compound & space group & functional & remark & magnetic moment [Bohr magnetons per atom] \\
\hline
Zr4V4Ge3Si & Pmmn & r2SCAN meta-GGA & - & 0.00 \\
Bi$_{4}$Cl$_{3}$IO$_{12}$Te$_{4}$ & P1 & HSE06 hybrid DFT & - & 0.00 \\
Pt$_{3}$Zn & R$\bar{3}$m & r2SCAN meta-GGA & - & 0.00 \\
Cs3BO3 & R-3c & r2SCAN meta-GGA & - & 0.00 \\
FO$_{5}$Sr$_{2}$TaZn & Pc & r2SCAN meta-GGA & - & 0.00 \\
Co$_{7}$Li$_{6}$ & P6/m & r2SCAN meta-GGA & - & 0.94 \\
CuNiTh & Pnma & DFT (PBEsol) & - & 0.00 \\
NaS$_{2}$Y & R$\bar{3}$m & r2SCAN meta-GGA & - & 0.00 \\
MoSeTa & P4/nmm & rev-vdW-DF2 & - & 0.00 \\
GeS & P3m1 & r2SCAN+rVV10 & - & 0.00 \\
Ti$_{6}$Ta$_{3}$Au$_{4}$C$_{6}$H & R3m & r2SCAN meta-GGA & - & 0.00 \\
GaTe$_{3}$Y$_{4}$ & P2/c & DFT (PBEsol) & - & 0.00 \\
B$_{2}$TaW & P2$_{1}$/m & r2SCAN meta-GGA & - & 0.00 \\
KNdCl4 & P4/mmm & r2SCAN+rVV10 & 4f moments left out & 0.00 \\
As$_{2}$PaRb & R$\bar{3}$m & r2SCAN meta-GGA & - & 0.00 \\
ScAl2B4 & R-3m & r2SCAN meta-GGA & - & 0.00 \\